| compound | symmetry | case | theory | result |
|---|---|---|---|---|
| cuprous chromite | P6₃/mmc | temperature: 300 | r2SCAN+U | share of the heat-carrying phonons' scattering that is by four-phonon collisions at 300 K by the Boltzmann equation in r2SCAN+U 14.3 %; free path beyond which half of the heat is carried at 300 K by the Boltzmann equation in r2SCAN+U 119.8 nm |
| CuCdGe3As5 | Cc | - | r2SCAN+rVV10 | density 5.56 g/cm³; energy above competing phases 9 meV/atom; cohesive energy 3.37 eV/atom |
| AlCr(BO₃)₂ | C2/m | - | HSE06 hybrid DFT | calculated least direct gap 4.90 eV |
| Sr₄HfO₆ | R3̄c | - | r2SCAN meta-GGA | magnetic moment 0.00 μB per atom |
| beryllium silicon nitride | Pmc2₁ | (010) facet | r2SCAN+rVV10 | ionization energy 6.60 eV |
| Y₂Zr₃N₆ | C2/m | - | r2SCAN meta-GGA | calculated band gap 0.95 eV |
| Al₂B₃ | R3̄m | - | r2SCAN meta-GGA | magnetic moment 0.00 μB per atom |
| Ba₄Bi₃F₄ | I4/mmm | - | r2SCAN+rVV10 | magnetic moment 0.03 μB per atom |
| Ta₃Os | Pm3̄n | (221) facet | r2SCAN meta-GGA | work function 3.94 eV |
| Zn₃SiAs₄ | I4̄2m | - | r2SCAN+rVV10 | formation energy -0.14 eV per atom |
| zinc diarsenide | P2₁/c | - | r2SCAN meta-GGA | lattice thermal conductivity in its best direction at 300 K by the Boltzmann equation in r2SCAN 12.30 W/(m K) |
| CaLa₃In₂ | P4/mmm | (110) facet | GGA-PBEsol | surface energy 0.75 J/m² |